{"compound": "CoNi4Y", "space_group": "#65", "method": "r²SCAN", "enthalpy of formation [eV atom⁻¹]": -0.25}
{"compound": "barium disulfide (BaS2)", "space_group": "#140", "method": "r²SCAN+rVV10", "enthalpy of formation [eV atom⁻¹]": -1.67}
{"compound": "LiSrN", "space_group": "Pnma", "method": "r²SCAN+rVV10", "volume [Å3/atom]": 16.4}
{"compound": "K2NiF4-type C2S", "system": "As_i", "method": "the study of a defect (r²SCAN, against HSE06's band edges)", "formation energy of the defect with the Fermi level at mid-gap, under growth conditions that favour it [eV]": 7.72, "interstitial formation energy at mid-gap (elemental reference) [eV]": 7.72}
{"compound": "Al4ScTa2", "space_group": "#139", "method": "r²SCAN", "root-mean-square band velocity at E_F [10⁵ m/s]": 5.49, "ω_p (E ∥ a) [eV]": 3.82, "b-axis plasma energy ħω_p [eV]": 3.82, "plasma energy along the c direction [eV]": 4.10}
{"compound": "BaCuS3Sc", "space_group": "#63", "method": "r²SCAN", "volumetric mass density [g/cm3]": 4.42, "formation energy ΔE_cp relative to the most competing phases [meV per atom]": -67, "cohesive energy E_c [eV atom⁻¹]": 5.02}
{"compound": "ZnGaPS", "space_group": "R3m", "system": "Ge on P's site", "method": "r²SCAN, against HSE06's band edges", "acceptor ionization energy [eV]": 0.70, "distance of the deepest charge transition level from the closer band edge [eV]": 0.70}
{"compound": "GaTe3Zr3", "space_group": "#11", "system": "(001) surface plane", "method": "PBEsol", "surface energy γ [J/m^2]": 0.32}
{"compound": "AlFeSc", "space_group": "#38", "method": "r²SCAN", "volume [Å3/atom]": 16.2}
{"compound": "β-YbDS", "method": "r²SCAN", "remark": "the magnetic order is undecided", "magnetic moment [Bohr magnetons per atom]": 0.00}
{"compound": "HfW17Se36", "space_group": "P-6m2", "method": "r²SCAN+rVV10", "magnetic moment [Bohr magnetons per atom]": 0.00}
{"compound": "TiFe", "space_group": "Pm-3m", "system": "(111) surface, no spin", "method": "r²SCAN", "work function φ [eV]": 3.71}
{"compound": "Cd3NiSc4", "space_group": "#123", "method": "r²SCAN", "magnetic moment [Bohr magnetons per atom]": 0.00}
{"compound": "BaCaSi", "space_group": "#62", "system": "Si_i", "method": "the study of a defect (r²SCAN, against HSE06's band edges)", "formation energy of the defect with the Fermi level at mid-gap, under growth conditions that favour it [eV]": 1.34, "interstitial formation energy at mid-gap (elemental reference) [eV]": 0.66}
{"compound": "NdS6Tm3", "space_group": "#11", "method": "r²SCAN", "volume [Å3/atom]": 22.9}
{"compound": "Pr2Al3Si", "space_group": "Pmm2", "method": "r²SCAN", "volume [Å3/atom]": 23.4}
{"compound": "AgInS3Zn", "space_group": "#8", "method": "an optimally tuned hybrid (PBE-based)", "optimally tuned α_SR [%]": 28.1, "WF spread Ω for the orbital used to tune the hybrid [Å²]": 2.15}
{"compound": "L12 MnNi3", "space_group": "Pm-3m", "method": "r²SCAN+rVV10", "site magnetic moment (max.) [Bohr magnetons]": 3.51, "saturation magnetization [T]": 1.46, "magnitude of the spin polarisation of the Fermi-level density of states [%]": 29, "energy of the lowest non-ferromagnetic order relative to the ferromagnetic state [meV per magnetic atom]": 93, "experiment": "ordered moment = 3.18 μB (powder, for Mn, ordered, W = 0.905, neutron diffraction), saturation magnetisation = 1 T (L1_2)"}
{"compound": "MnZnBi", "space_group": "P21/m", "method": "r²SCAN", "volume [Å3/atom]": 20.6}
{"compound": "Li3BS3", "space_group": "Pnma", "method": "r²SCAN", "theoretical smallest direct band-gap energy E_g,dir [eV]": 3.50}
{"compound": "ordered Hf0.25Zr0.75N", "space_group": "#221", "method": "r²SCAN", "volumetric mass density [g/cm3]": 8.85, "formation energy ΔE_cp relative to the most competing phases [meV per atom]": 40, "cohesive energy E_c [eV atom⁻¹]": 7.25, "electronic density of states at the Fermi level N(E_F) [per eV per atom]": 0.32}
{"compound": "Ba8HfO48Pt7Te8", "space_group": "#149", "method": "r²SCANh", "magnetic moment [Bohr magnetons per atom]": 0.00}
{"compound": "AlHfPt5", "space_group": "#123", "method": "r²SCAN", "theoretical energy gap [eV]": 0.00}
{"compound": "MgSiSb2", "space_group": "I-42d", "system": "(116) surface", "method": "r²SCAN+rVV10", "surface energy γ [J/m^2]": 0.69}
{"compound": "AlRu2Y2", "space_group": "#71", "system": "(112) surface plane", "method": "r²SCAN", "work function φ [eV]": 3.72}
{"compound": "La3N2", "space_group": "P-3m1", "system": "(0001) surface", "method": "r²SCAN+rVV10", "work function φ [eV]": 3.65}
{"compound": "BGe3V5", "space_group": "#193", "system": "(21-30) surface plane", "method": "r²SCAN", "work function φ [eV]": 4.68}
{"compound": "AsHf8Se32Te7", "space_group": "#12", "method": "vdW-DF-cx", "enthalpy of formation [eV atom⁻¹]": -0.65}
{"compound": "HfNi2Sb", "space_group": "#194", "system": "(10-12) surface plane, spin polarisation off", "method": "r²SCAN+rVV10", "surface energy γ [J/m^2]": 1.93}
{"compound": "GeMnV6", "space_group": "#200", "method": "r²SCAN", "shear modulus G [GPa]": 102, "modulus of elasticity [GPa]": 254}
{"compound": "C3Sc4", "space_group": "#220", "system": "(310) surface plane", "method": "r²SCAN", "remark": "may be polar", "surface energy γ [J/m^2]": 1.95}
{"compound": "grossite (CA2)", "method": "HSE06", "HSE06 conduction-band complexity factor": 1, "HSE06 electron effective mass along the lightest direction [m₀]": 0.42, "HSE06 electron effective mass along the heaviest direction [m₀]": 0.45, "minimum same-k energy spacing from the lowest conduction band to the next near the conduction band minimum in HSE06 [eV]": 2.49, "assured N_v*K* for electrons (HSE06)": 1, "assured electron DOS mass m_de calculated with the HSE06 hybrid functional [m₀]": 0.43}